{"compound": "Fe2CoMn", "space_group": "R3m", "system": "-1.5% biaxial strain in the (0001) plane", "method": "MEAM (force field)", "E_strain [meV/atom]": 5.206, "average in-plane stress (tensile positive) [GPa]": -4.905}
{"compound": "Al2NP", "space_group": "R3m", "system": "+2.25% shear strain between [0001] and [1-100]", "method": "PBE+D3(BJ)", "E_strain [meV/atom]": 1.174, "shear stress component [GPa]": 1.113}
{"compound": "4H-carborundum", "space_group": "P6₃mc", "system": "ε_biax = -1.6% in the (0001) plane", "method": "GFN1-xTB (tight binding)", "E_strain [meV/atom]": 9.138, "average in-plane stress (tensile positive) [GPa]": -8.295}
{"compound": "Co₄Fe₂MnNi₅", "space_group": "Pmmm", "system": "uniaxial strain ε = +1.2% along [001]", "method": "MEAM (force field)", "E_strain [meV/atom]": 0.842, "longitudinal stress in uniaxial tension (+) or compression (−) [GPa]": 2.020}
{"compound": "1T-stannic selenide", "space_group": "P3̄m1", "system": "uniaxial strain ε = +1.5% along [112̄0]", "method": "PBE+D3", "E_strain [meV/atom]": 1.584, "longitudinal stress in uniaxial tension (+) or compression (−) [GPa]": 1.242}
{"compound": "ordered CdSe₀.₅S₀.₅", "space_group": "P4̄m2", "system": "biaxially strained by +1.5% in the (001) plane, cell otherwise fixed", "method": "Stillinger-Weber (force field)", "E_strain [meV/atom]": 4.816, "average in-plane stress (tensile positive) [GPa]": 1.909}
{"compound": "trimagnesium diphosphide", "space_group": "P3̄m1", "system": "ε_biax = -0.5% in the (0001) plane", "method": "GGA-PBE", "E_strain [meV/atom]": -1.158, "average in-plane stress (tensile positive) [GPa]": -0.902}
{"compound": "hexagonal boron nitride", "system": "ε_biax = -2% in the (0001) plane", "method": "rVV10", "E_strain [meV/atom]": 24.92, "average in-plane stress (tensile positive) [GPa]": -22.91}
{"compound": "O₆Pb₂SnZr", "space_group": "Pmm2", "system": "ε_biax = +0.5% in the (001) plane", "method": "PET-OMAD-S (machine-learned potential)", "E_strain [meV/atom]": 0.521, "average in-plane stress (tensile positive) [GPa]": 1.187}
{"compound": "pyrochlore Y2Ge2O7", "space_group": "Fd-3m", "system": "-1.2% uniaxial strain along [111]", "method": "GGA-PBE", "E_strain [meV/atom]": 1.487, "longitudinal stress in uniaxial tension (+) or compression (−) [GPa]": -3.282}
{"compound": "Bi3Te2Se", "space_group": "P3m1", "system": "-2.4% biaxial strain in the (0001) plane", "method": "GFN1-xTB (tight binding)", "E_strain [meV/atom]": 5.944, "average in-plane stress (tensile positive) [GPa]": -1.339}
{"compound": "AuCu₂", "space_group": "P3̄m1", "system": "uniaxial strain ε = -3% along [0001]", "method": "MS2", "remark": "doubtful", "E_strain [meV/atom]": 7.329}
{"compound": "Co₃Fe₂Ni₃", "space_group": "Pmmm", "system": "ε_biax = +3% in the (001) plane", "method": "GGA-PBEsol", "remark": "doubtful", "E_strain [meV/atom]": 11.82}
{"compound": "6H-zinc monosulfide", "system": "biaxially strained by -4.5% in the (0001) plane, cell otherwise fixed", "method": "Stillinger-Weber (force field)", "E_strain [meV/atom]": 80.60, "average in-plane stress (tensile positive) [GPa]": -20.25}
{"compound": "Co₂Fe₅Ni₂Pd", "space_group": "P4/mmm", "system": "+1.5% [001] uniaxial strain, lateral dimensions fixed", "method": "EAM (force field)", "remark": "doubtful: it relaxed to a cell whose proportions differ from the given one's by over 8%", "E_strain [meV/atom]": 1.307, "longitudinal stress in uniaxial tension (+) or compression (−) [GPa]": 2.352}
{"compound": "cubic Ag2O", "space_group": "Pn-3m", "system": "+2.4% shear strain between [001] and [110]", "method": "MACE-MPA-0+D3(BJ) (machine-learned potential)", "E_strain [meV/atom]": -0.018, "shear stress component [GPa]": -0.011}
{"compound": "NbS₈W₃", "space_group": "P6̄m2", "system": "ε_biax = -2.4% in the (0001) plane", "method": "PBE+D3(BJ)", "E_strain [meV/atom]": 19.46, "average in-plane stress (tensile positive) [GPa]": -7.510}
{"compound": "AlAsIn₂Sb₂", "space_group": "P3m1", "system": "biaxially strained by +1.6% in the (0001) plane, cell otherwise fixed", "method": "MACE-MPA-0 (machine-learned potential)", "E_strain [meV/atom]": 5.134, "average in-plane stress (tensile positive) [GPa]": 1.577}
{"compound": "Bi₂CaMn", "space_group": "P4/nmm", "system": "+1.5% shear, axes [110] and [001]", "method": "MACE-MPA-0 (machine-learned potential)", "remark": "not the ground state", "E_strain [meV/atom]": 0.382, "shear stress component [GPa]": 0.293}
{"compound": "AgAlO₈Pt₃", "space_group": "R3m", "system": "ε_biax = -1% in the (0001) plane", "method": "MACE-MPA-0+D3(BJ) (machine-learned potential)", "E_strain [meV/atom]": 2.031, "average in-plane stress (tensile positive) [GPa]": -2.769}
{"compound": "CuNiSe₂", "space_group": "P3m1", "system": "ε_biax = -2% in the (0001) plane", "method": "PET-OMat-S (machine-learned potential)", "E_strain [meV/atom]": 6.709, "average in-plane stress (tensile positive) [GPa]": -2.779}
{"compound": "antimony sulfide bromide", "space_group": "Pnma", "system": "ε_biax = +2.25% in the (001) plane", "method": "PBE+D3(BJ)", "E_strain [meV/atom]": 3.374, "average in-plane stress (tensile positive) [GPa]": 0.927}
{"compound": "NiPd", "space_group": "P3̄m1", "system": "uniaxial strain ε = -1.5% along [11̄00]", "method": "PET-OMat-S (machine-learned potential)", "E_strain [meV/atom]": 1.513, "longitudinal stress in uniaxial tension (+) or compression (−) [GPa]": -2.397}
{"compound": "C₂CrHf₃N₂", "space_group": "P4mm", "system": "ε_biax = +0.5% in the (001) plane", "method": "PET-OMat-S (machine-learned potential)", "E_strain [meV/atom]": 0.939, "average in-plane stress (tensile positive) [GPa]": 2.557}
{"compound": "AlN₂Ni₆Tl", "space_group": "P4/mmm", "system": "biaxially strained by +2.25% in the (001) plane, cell otherwise fixed", "method": "MACE-MPA-0 (machine-learned potential)", "E_strain [meV/atom]": 12.56, "average in-plane stress (tensile positive) [GPa]": 7.354}
{"compound": "ordered CdSe₀.₇₅Te₀.₂₅", "space_group": "P3m1", "system": "uniaxial strain ε = +1.5% along [0001]", "method": "bond-order (force field)", "E_strain [meV/atom]": 1.259, "longitudinal stress in uniaxial tension (+) or compression (−) [GPa]": 0.905}
{"compound": "ordered Ga₀.₅Al₀.₅Sb", "space_group": "R3m", "system": "ε_biax = +2% in the (0001) plane", "method": "PET-MAD-S 1.6 (machine-learned potential)", "E_strain [meV/atom]": 7.812, "average in-plane stress (tensile positive) [GPa]": 2.074}
{"compound": "YAl2GaN4", "space_group": "Cmmm", "system": "+1.5% biaxial strain in the (010) plane", "method": "GGA-PBE", "E_strain [meV/atom]": 2.932, "average in-plane stress (tensile positive) [GPa]": 2.960}
{"compound": "MgO₆Zn₅", "space_group": "P3m1", "system": "biaxially strained by +2% in the (0001) plane, cell otherwise fixed", "method": "rigid-ion Morse (force field)", "E_strain [meV/atom]": 9.370, "average in-plane stress (tensile positive) [GPa]": 6.105}
{"compound": "AlIn₂N₄Sc", "space_group": "P2/m", "system": "ε_biax = -2% in the (001) plane", "method": "HSE06", "remark": "doubtful: it includes the strain energy of another functional's geometry", "E_strain [meV/atom]": -0.369}
{"compound": "θ-aluminum(III) oxide", "space_group": "C2/m", "system": "ε_biax = +1% in the (001) plane", "method": "GGA-PBEsol", "E_strain [meV/atom]": 2.081, "average in-plane stress (tensile positive) [GPa]": 3.858}
{"compound": "NbTa₅", "space_group": "P2/m", "system": "uniaxial strain ε = -1.2% along [001]", "method": "revPBE", "remark": "doubtful: it includes the strain energy of another functional's geometry", "E_strain [meV/atom]": 5.827}